Computed values

CaZr(SO4)3 (space group R3c), Zr on Ca's site
functional: HSE06 hybrid DFT
remark: further charges may be stable
(2+/+) double donor level above the valence band: 4.47 eV
(2+/+) double donor level below the conduction band: 1.43 eV

CaH2P2O7 (space group C2/c), interstitial O
functional: DD-RSH-CAM
(2+/+) double donor level above the valence band: 1.99 eV
(2+/+) double donor level below the conduction band: 8.70 eV
(+/0) donor level above the valence band: 4.47 eV
(+/0) donor level below the conduction band: 6.22 eV
(0/-) acceptor level above the valence band: 5.05 eV
(0/-) acceptor level below the conduction band: 5.64 eV

ordered Cd$_{0.25}$Zn$_{0.75}$O (space group #31), vacancy on the Zn sublattice (V$_{Zn}$), Wyckoff 4b, (x, y, z) = (0.25, 0.34, 0.5)
functional: r2SCAN with HSE06 band edges
(-/2-) double acceptor level above the valence band: 1.20 eV
(-/2-) double acceptor level below the conduction band: 0.78 eV

HfSiO4 (space group I41/amd), N on O's site next to Ti on Hf's site
functional: HSE06 hybrid DFT
remark: N_O–Ti_Hf(+5) may not be converged; N_O–Ti_Hf(+4) may not be converged; the host may rearrange around N_O–Ti_Hf(+4); the host may rearrange around N_O–Ti_Hf(+5)
(5+/4+) transition level above the valence band: 0.16 eV
(5+/4+) transition level below the conduction band: 7.08 eV

GeSi3O8 (space group P3221), V on Ge's site
functional: HSE06 hybrid DFT
(+/0) donor level above the valence band: 2.79 eV
(+/0) donor level below the conduction band: 4.18 eV
(0/-) acceptor level above the valence band: 4.78 eV
(0/-) acceptor level below the conduction band: 2.19 eV

scandium(III) selenide (Sc$_2$Se$_3$) (space group #70), Mg incorporated on the Sc sublattice (Mg$_{Sc}$), at (x, y, z) = (0.12, 0.12, 0.38), Wyckoff 16g
functional: DD-RSH-CAM
(0/-) acceptor level above the valence band: 0.01 eV
(0/-) acceptor level below the conduction band: 1.70 eV

Ca1 Hf1 O5 Si1 (space group #15), vacancy on the O sublattice (V$_{O}$), 4e site (0, 0.09, 0.25)
functional: r2SCAN with HSE06 band edges
remark: further charges may be stable
(2+/+) double donor level above the valence band: 4.01 eV
(2+/+) double donor level below the conduction band: 2.70 eV
(+/0) donor level above the valence band: 5.14 eV
(+/0) donor level below the conduction band: 1.57 eV
(0/-) acceptor level above the valence band: 6.05 eV
(0/-) acceptor level below the conduction band: 0.66 eV

alpha-quartz silica, C–vacancy complex (C$_{O}$–V$_{O}$)
functional: PBE0
remark: C_O–v_O(0) has rearranged away from the named sites; C_O–v_O(-1) has rearranged away from the named sites
(0/-) acceptor level above the valence band: 4.78 eV

O7 Pb1 Ti3 (space group #11), Mn incorporated on the Ti sublattice (Mn$_{Ti}$), 2e site (0.55, 0.25, 0.9)
functional: HSE06 hybrid DFT
(0/-) acceptor level above the valence band: 1.30 eV
(0/-) acceptor level below the conduction band: 2.01 eV
(-/2-) double acceptor level above the valence band: 2.41 eV
(-/2-) double acceptor level below the conduction band: 0.90 eV

tetragonal BaAgTeF (space group P4/nmm), Ag-site Dy
functional: r2SCAN+rVV10 with HSE06 band edges
remark: 4f levels left out
(-/2-) double acceptor level above the valence band: 2.48 eV
(-/2-) double acceptor level below the conduction band: 0.04 eV

F1 Mg1 Sb1 Sr1 (space group #129), O incorporated on the F sublattice (O$_{F}$)
functional: r2SCAN with HSE06 band edges
(0/-) acceptor level above the valence band: 0.03 eV
(0/-) acceptor level below the conduction band: 1.65 eV

B2 Ba4 N4 O1 (space group #64), C incorporated on the O sublattice (C$_{O}$)
functional: HSE06 hybrid DFT
(4+/3+) transition level above the valence band: 1.29 eV
(4+/3+) transition level below the conduction band: 2.72 eV
(0/-) acceptor level above the valence band: 2.45 eV
(0/-) acceptor level below the conduction band: 1.55 eV
(-/2-) double acceptor level above the valence band: 3.27 eV
(-/2-) double acceptor level below the conduction band: 0.74 eV